When Si: silicon with 2 B added and 1 Si removed, structure 6dfed3 is calculated with PBEsol, the energy referenced to the starting point is 0.29 eV.